{"compound": "KAlTaO3F3", "space_group": "I212121, No. 24", "method": "r2SCAN", "mass per unit volume [g/cm^3]": 4.52, "formation energy with respect to competing phases [meV per atom]": 44, "atomization energy per atom [eV per atom]": 5.93}